1. GaAgOSe (#6): PBEsol calculated band-gap energy 0.0 eV
2. tungsten phosphide (WP) (#225), 2.5 GPa: LDA (VWN) calculated band-gap energy 0.0 eV; vs expt.: WP (B31, Pnma) at ambient pressure: band gap 0 eV (a metal, no gap)
3. NbSSe (#187), +1.5% [0001] uniaxial strain: PBE+D3(BJ) calculated band-gap energy 0.0 eV
4. MnTiO3 (R3c), +1.5% biaxial strain in the (0001) plane: PBE calculated band-gap energy 1.2 eV